| Crystal | Case | Functional | Remark | O 1s binding energy shift without final-state effects, relative to the O average in the defect-free film [eV] |
|---|---|---|---|---|
| InGaZnO₄ (amorphous, quench rate = 3 K/ps) | O atom (neighbours Ga at 1.79 Å (which has 4 O), Zn at 1.90 Å (4 O), In at 2.15 Å (6 O)), quenched, defect-free, sample ID 5 | r2SCAN | not checked against measurements; a learned potential made the glass | 0.00 |